DFT results

* InAlN2 (space group R-3m), +3.6% biaxial strain in the (0001) plane: vdW-DF-cx calculated band gap Eg 1.33 eV [observed: Al0.5In0.5N (alloy, wurtzite, P63mc): optical gap 2.56 eV (film, sputtered on sapphire, degenerate n-type 10^20-10^21 cm-3, Burstein-Moss shifted)]
* RbCu2AgTeSe (space group Cm): DFT-LDA electron effective mass 0.37 m_e